Computed values

Ir(111), with a quarter layer of O in fcc hollows (2×2), Cl atom (bonded to Nb; Cl-Nb 2.34 Å) of intact adsorbed NbCl5, coverage 0.98 per nm² by r2SCAN on r2SCAN+rVV10 geometries (remark: partly dissociated, with a bond stretched by over 18%; at best metastable, as a reacted form is lower; a bond of the surface opens) => initial-state Bader charge of Cl (no core hole) -0.54 e, QTAIM charge of Cl in the presence of the core hole, including the hole's charge 0.04 e, Bader electrons gained by the adsorbate upon core-hole creation (overestimates the charge transfer) 0.72
Mo at the Ir/α-Al2O3 coincidence phase boundary, (111) plane of Ir against the Al-terminated (0001) plane of α-Al2O3, area per solute 0.77 nm², supercell with 3:1 surface cells, rotation angle 30°, in-plane strains in Al2O3 of -1.1% and -1.1% by r2SCAN (remark: this method missed its lab check; an idealized interface, with no sites tried inside the Al2O3; the cell's two interfaces act on each other across the thin layer) => free-surface minus interface segregation energy per solute atom (Rice-Wang, negative = embrittling), with the solute on the Ir fracture surface 0.04 eV, change in ideal work of separation per area, solute remaining on the Ir surface 0.01 J/m2
3C-carborundum, hydrogen interstitial defect paired with a carbon-on-silicon antisite defect, 3C polytype, charge 0, C3v symmetry, atom: the defect's H, with 1 C as neighbours by r2SCAN => highest local vibrational mode (LVM) frequency with only this atom allowed to move 2758 cm⁻¹, middle principal Einstein frequency of the atom with the rest of the lattice held fixed 917 cm⁻¹, single-atom vibrational frequency in the softest direction with all other atoms frozen 917 cm⁻¹
tetragonal (P42/nmc) HfO2 with Ca on 6.25% of the cation sites and compensating vacancies on 3.12% of the O sites, clamped to the polar phase's (001) plane at +2% biaxial strain, in its own lowest orientation, one quasi-random Hf30Ca2O62 cell by LDA (remark: the same calculation in r2SCAN+rVV10 missed its lab check; the tetragonal cell is distorted, and is tetragonal only on average) => energy relative to the polar o-phase (Pca2_1) film 5.1 meV per formula unit
m-zirconium oxide, fluorine-for-oxygen substitution paired with a calcium-for-zirconium substitution, charge 0, spin 1/2, on the O site with 3 Zr at a mean 2.09 Å, about C1 symmetry, nucleus: Zr with 7 O at 1.99 to 2.35 Å, 2.14 Å from the atom with the most spin by PBEsol on HSE06 geometries (remark: this charge is never the stable one; the isotropic part is numerically unsure by about 3 MHz; the isotropic part lacks core polarization) => ⁹¹Zr isotropic hyperfine coupling constant 8.64 MHz
reduced-density amorphous InGaZnO4 (ρ = 4.75 g cm⁻³), O atom (of a hydroxyl; neighbours Zn at 1.98 Å (which has 4 O), Zn at 2.10 Å (3 O), In at 2.44 Å (5 O); H at 0.976 Å; 0.98 Å from the defect) at two interstitial H from a split H2 (charge 0; as one H on metal and a hydroxyl; the metals nearest to either H are In at 1.7 Å, Zn at 2.4 Å, Zn at 2.4 Å, In at 2.8 Å and Zn at 3.4 Å) by r2SCAN (remark: not checked against measurements; a learned potential made the glass; the structure isn't a minimum in HSE06; with the core hole its sign may differ) => initial-state O 1s core-level binding energy shift relative to the O average in the defect-free film 1.14 eV, initial-state O 1s core-level binding energy shift relative to the same atom in the defect-free structure 1.53 eV
H interstitial in amorphous In-Al-Zn-O (In:Al:Zn = 3:1:2), site mean by HSE06 (relaxed in HSE06) (remark: a learned potential made the glass; not checked against measurements) => minimum single-hop proton migration barrier to another O, q = +1 0.68 eV
zincblende gallium(III) phosphide, hydrogen interstitial defect paired with a gallium monovacancy, charge 0, spin 1, about C3v symmetry, nucleus: Ga with 4 P at 2.34 to 2.37 Å, 2.34 Å from the atom with the most spin, mean of 3 alike by DD-PBE0 on HSE06 geometries (remark: the isotropic part lacks core polarization) => ⁶⁹Ga isotropic hyperfine coupling -20.1 MHz, anisotropic part (A∥ − a_iso)/2 of the ⁶⁹Ga hyperfine interaction -0.64 MHz